{"compound": "CrB-type SrSi", "space_group": "Cmcm", "system": "neutral Sr vacancy, Sr-rich", "method": "r²SCAN", "formation enthalpy [eV]": 1.98}
{"compound": "PF₅", "space_group": "I4/m", "system": "(110) face, F termination above F and PF", "method": "r²SCAN+rVV10", "out-of-plane displacement of outer fluorine atoms (positive away from the slab centre) [angstrom]": 0.01}
{"compound": "anatase TiO₂", "system": "defect pair of a N-for-O substitution and an Y-for-Ti substitution", "method": "HSE06", "remark": "N_O–Y_Ti(+6) may not be converged; the host may rearrange around N_O–Y_Ti(+6)", "metastable trap level Et − Ev (6+/5+) [eV]": 1.66, "metastable trap depth Ec − Et (6+/5+) [eV]": 1.98}
{"compound": "quartz (SiO₂)", "space_group": "P3₂21", "system": "defect pair of an As-for-Si substitution and a Mg-for-Si substitution", "method": "PBE0", "trap level Et − Ev (0/-) [eV]": 2.50}
{"compound": "ordered Hg₀.₂Cd₀.₈O", "space_group": "I4/m", "method": "r²SCAN", "volume [Å^3/atom]": 13.3}
{"compound": "CdI2-type HfSe₂", "system": "Br-for-Se substitution", "method": "r²SCAN+rVV10 with HSE06 band edges", "trap level Et − Ev (+/0) [eV]": 1.14, "trap depth Ec − Et (+/0) [eV]": 0.01}
{"compound": "Ba(OH)Br", "space_group": "Pnma", "system": "(100) face, Br termination above O", "method": "r²SCAN", "out-of-plane displacement of outer bromine atoms (positive away from the slab centre) [angstrom]": -0.17}
{"compound": "Cu2HgSnTe2Se2", "space_group": "C2", "system": "Cu vacancy", "method": "HSE06", "trap level Et − Ev (0/-) [eV]": 0.04, "trap depth Ec − Et (0/-) [eV]": 0.33}
{"compound": "BaAg₂As₂", "space_group": "I4/mmm", "system": "(101) face, half a layer of Ba termination above Ag", "method": "r²SCAN", "surface energy [J/m2]": 0.66}
{"compound": "Cu2SiSe3", "space_group": "Cc", "system": "Si on Cu's site, site 4a at 0.01 0.25 0.5", "method": "HSE06", "remark": "further charges may be stable", "trap level Et − Ev (3+/+) [eV]": 0.17, "trap depth Ec − Et (3+/+) [eV]": 1.23, "trap level Et − Ev (+/-) [eV]": 0.84, "trap depth Ec − Et (+/-) [eV]": 0.56}
{"compound": "wurtzite MgTe", "system": "O-for-Te substitution", "method": "r²SCAN+rVV10 with HSE06 band edges", "zero-phonon transition energy for hole capture by the q = -1 defect [eV]": 2.99, "dFC (hole capture, initial charge state -1) [eV]": 0.20, "mean phonon energy of the q → q + 1 hole-capture transition with q = -1 [meV]": 36, "Huang–Rhys factor (lower bound) for hole capture in the -1 charge state": 5.5, "ΔEb (classical, nonradiative hole capture, q = -1) [eV]": 9.91, "emission peak energy for radiative hole capture in charge state -1 [eV]": 2.79}
{"compound": "HfZr₂N", "space_group": "Cmc2₁", "system": "(001) face, N termination above HfZr and, on the other side, Zr termination above HfZr", "method": "r²SCAN", "mean specific surface energy [J/m2]": 2.23, "tensile surface stress averaged over both faces and all in-plane directions [N/m]": 1.0}
{"compound": "BaGeSi3O9", "space_group": "P-6c2", "system": "interstitial O", "method": "r²SCAN with HSE06 band edges", "remark": "further charges may be stable", "0–0 transition energy for electron capture starting from charge state -1 [eV]": 3.21, "lattice relaxation energy for electron capture by the -1 charge state [eV]": 2.25}
{"compound": "α-FeSO₄", "space_group": "Cmcm", "system": "(001) face, half a layer of Fe termination above O, from the bulk band edges", "method": "r²SCAN+U", "electron affinity χ [eV]": 2.07}
{"compound": "BaAgZr₂F₁₁", "space_group": "I4₁/a", "system": "neutral F vacancy defect, at (0.07, 0.04, 0.17), Wyckoff 16f, μ_F at the F-rich limit", "method": "r²SCAN", "formation enthalpy [eV]": 5.42}
{"compound": "Hf3TaC4", "space_group": "R-3m", "method": "r²SCAN", "nearest-neighbour Ta–C distance [angstrom]": 2.25, "nearest-neighbour Hf–C distance [angstrom]": 2.29}